First-principles data

At the DFT-PBE level, stishovite (silica) shows a structural energy difference relative to the P6422 form of 187.4 meV/atom.